[ωB97X-D3(BJ)] the transition state of the gas-phase ligand exchange SiHCl3 + SnCl4 → SiCl4 + SnHCl3, singlet path: Sn-H distance (forming bond) = 1.95 Å, Sn-H Mayer bond order (forming bond) = 0.37